interstitial H near the interfaces of the ZrO₂/SiO₂ stack on Si(001), 1.0 Å into the Si from interface 1, the upper (001) face of Si against SiO2, bonded to 2 Si at charge +1, bonded to 1 Zr at charge -1 / TASK (remark: one site in one model; one charge is only metastable; its depth differs with its charge; the same calculation in HSE06 missed its lab check) / (+1/-1) charge transition level above the Si VBM -0.26 eV
perovskite-type SrTiO₃ in which barium replaces 3 of the strontium atoms in 4 formula units, lowest arrangement found, (111) film at -2% biaxial strain, space group Pm, pseudocubic axes a ≤ b ≤ c / DFT (LDA) (remark: not checked against measurements; for one orientation of the dopants) / unit-cell edge length a 3.886 Å / unit-cell dimension b 3.888 Å / c-axis length 3.888 Å / V/Z 58.69 Å^3 / average bond angle at anions shared by neighboring octahedra 177.2 deg / largest absolute difference between a cell angle and 90° 1.2 deg
platinum (Fm3̄m, #225), adsorbed atomic S on the (111) surface, unreconstructed, with the A step (close-packed, with a square microfacet), on the vicinal (557) surface with terraces 13.6 Å wide, one S per 8.3 Å of step, with S at the step, in an hcp hollow, bonded to 2 Pt of the terrace and 1 Pt of the step's foot / DFT-PBEsol / height h above the ideal (unrelaxed) step edge -0.58 Å / lateral position relative to the bulk-terminated step edge (lower-terrace side positive) 3.37 Å / closest S-Pt contact 2.24 Å
amorphous In-Ga-Zn oxide (In:Ga:Zn = 1:2:1), O atom (bonded to 3 Ga; 3.52 Å from the defect) at an O vacancy holding one H (charge +1; as H on metal; the missing O was bonded to 1 In, 2 Ga and 1 Zn; nearest metals Ga at 1.8 Å, Ga at 2.1 Å, In at 2.2 Å, Zn at 2.4 Å and Zn at 3.6 Å) / HSE06 on r²SCAN geometries (remark: such values missed their lab check; a learned potential made the glass) / C_Q(¹⁷O) 5.90 MHz
an isolated pair of neutral Be and Lu atoms, lowest electronic state found, classical scattering by the repulsive part of the potential, Lu striking Be at rest, by laboratory energy / scalar-relativistic r²SCAN (remark: not checked against measurements) / nuclear contribution to the stopping cross section at 2041 eV 452 eV Å² / nuclear contribution to the stopping cross section at 6124 eV 744 eV Å² / nuclear contribution to the stopping cross section at 20414 eV 1150 eV Å² / nuclear contribution to the stopping cross section at 61243 eV 1520 eV Å²
B2 NiAl (Pm-3m), Ge on Al's site / DFT-PBEsol (remark: not checked against measurements) / elastic dipole P, with P_ij = P δ_ij (positive for expansion of the host) 0.6 eV
alpha-ThSi2-type lanthanum disilicide (I4₁/amd, #141), r2SCAN structure / r²SCAN + SOC + Boltzmann transport with a constant mean free path (remark: the same calculation in r2SCAN missed its lab check) / Hall carrier density at 295 K from the absolute value of the average Hall coefficient 4.34 ×10²² cm⁻³ / Hall mobility μ_H at 295 K per nanometer of mean free path 1.00 cm2/V·s
O-deficient site (V_O) with added Cl close to the a-HfO₂/a-In₂O₃ interface, 0.6 Å into the amorphous In2O3 from interface 1 / DFT-r2SCAN (remark: one site in one model; not checked against measurements) / energy required to remove the Cl atom to a free neutral atom at fixed defect charge +1 3.43 eV